DFT results

tetragonal titanium trialuminide [I4/mmm] by r2SCAN -> calculated density 3.44 g/cm3, energy relative to the most stable decomposition products -68 meV atom⁻¹, E_coh 4.31 eV per atom, total DOS at the Fermi energy 0.31 per eV per atom [experiment: TiAl3 (D0_22, I4/mmm): density 3.369 g/cm³]
monoclinic Ca₂Mn₂N₃ [C2/m] by r2SCAN -> calculated density 4.14 g/cm3, energy relative to the most stable decomposition products 10 meV atom⁻¹, E_coh 4.47 eV per atom, total DOS at the Fermi energy 0.13 per eV per atom
V12WN3 [R-3] by r2SCAN -> calculated density 7.22 g/cm3, energy relative to the most stable decomposition products 49 meV atom⁻¹, E_coh 5.49 eV per atom, total DOS at the Fermi energy 0.73 per eV per atom
monoclinic Mo₆Ni₃GaN₂ [P2₁] by r2SCAN -> calculated density 9.55 g/cm3, energy relative to the most stable decomposition products 26 meV atom⁻¹, E_coh 5.29 eV per atom, total DOS at the Fermi energy 0.51 per eV per atom
Sc3Hf2Sn3 [P63/mcm] by r2SCAN -> calculated density 7.70 g/cm3, energy relative to the most stable decomposition products 15 meV atom⁻¹, E_coh 4.93 eV per atom, total DOS at the Fermi energy 0.76 per eV per atom
LaPd6Ag [P4/mmm] by r2SCAN -> calculated density 10.81 g/cm3, energy relative to the most stable decomposition products 54 meV atom⁻¹, E_coh 4.34 eV per atom, total DOS at the Fermi energy 0.70 per eV per atom
rhombohedral RbY₂₁Ni₁₄Si₁₄Cl₁₄ [R-3] by r2SCAN+rVV10 -> calculated density 4.10 g/cm3, energy relative to the most stable decomposition products -42 meV atom⁻¹, E_coh 5.28 eV per atom, total DOS at the Fermi energy 0.26 per eV per atom
LiNbO3-type magnesium metastannate by r2SCAN -> calculated density 5.70 g/cm3, energy relative to the most stable decomposition products 6 meV atom⁻¹, E_coh 5.01 eV per atom
Mg3RuW4O16 [P-1] by r2SCAN+U -> calculated density 7.31 g/cm3, energy relative to the most stable decomposition products 100 meV atom⁻¹
natroxalate (sodium ethanedioate) by r2SCAN+rVV10 -> calculated density 2.45 g/cm3, energy relative to the most stable decomposition products 19 meV atom⁻¹, E_coh 5.31 eV per atom
monoclinic Ti₈O₁₅ [C2/m] by r2SCAN -> calculated density 4.02 g/cm3, energy relative to the most stable decomposition products 13 meV atom⁻¹, E_coh 6.75 eV per atom, total DOS at the Fermi energy 0.15 per eV per atom
orthorhombic chromium orthoborate [Pnma] by r2SCAN+U -> calculated density 4.11 g/cm3, energy relative to the most stable decomposition products 53 meV atom⁻¹
KCaSbO4 [Pbcn] by r2SCAN -> calculated density 4.26 g/cm3, E_coh 4.61 eV per atom
Bi4Cu8O4S7 [I-4m2] by r2SCAN+rVV10 -> calculated density 7.44 g/cm3, energy relative to the most stable decomposition products 10 meV atom⁻¹, E_coh 3.95 eV per atom, total DOS at the Fermi energy 0.27 per eV per atom
Sr2PaN3 [Fddd] by r2SCAN+rVV10 -> calculated density 7.23 g/cm3, energy relative to the most stable decomposition products -111 meV atom⁻¹, E_coh 5.71 eV per atom
tetragonal KIrO₄ [I4₁/a] by r2SCAN -> calculated density 4.81 g/cm3, energy relative to the most stable decomposition products 102 meV atom⁻¹, E_coh 4.15 eV per atom
trigonal Mn₄Ni₅Al₃ [P3m1] by r2SCAN -> calculated density 6.68 g/cm3, energy relative to the most stable decomposition products 24 meV atom⁻¹, E_coh 4.34 eV per atom, total DOS at the Fermi energy 0.54 per eV per atom
Ca3AgSi3 [Imm2] by r2SCAN -> calculated density 3.15 g/cm3, energy relative to the most stable decomposition products 54 meV atom⁻¹, E_coh 3.79 eV per atom, total DOS at the Fermi energy 0.19 per eV per atom
monoclinic SrLaMgSbO₆ [Pc] by r2SCAN -> calculated density 6.14 g/cm3, energy relative to the most stable decomposition products -41 meV atom⁻¹, E_coh 5.57 eV per atom
rhombohedral sodium zirconium arsenate [R-3c] by r2SCAN -> calculated density 3.66 g/cm3, energy relative to the most stable decomposition products -33 meV atom⁻¹, E_coh 5.33 eV per atom
monoclinic Sr₁₅PdSn₈O₃₂ [Pm] by r2SCAN -> calculated density 5.74 g/cm3, energy relative to the most stable decomposition products 38 meV atom⁻¹, E_coh 5.17 eV per atom
α-PdBi2 [C2/m] by r2SCAN -> calculated density 11.31 g/cm3, energy relative to the most stable decomposition products 18 meV atom⁻¹, E_coh 3.08 eV per atom, total DOS at the Fermi energy 0.36 per eV per atom [experiment: density 11.5 g/cm³ (froodite, synthetic, measured)]
InGaS3 [Cmc21] by r2SCAN+rVV10 -> calculated density 4.18 g/cm3, energy relative to the most stable decomposition products -9 meV atom⁻¹, E_coh 3.78 eV per atom
orthorhombic Pd₁₅Se₂ [Pmmm] by r2SCAN -> calculated density 10.44 g/cm3, energy relative to the most stable decomposition products 52 meV atom⁻¹, E_coh 3.97 eV per atom, total DOS at the Fermi energy 1.19 per eV per atom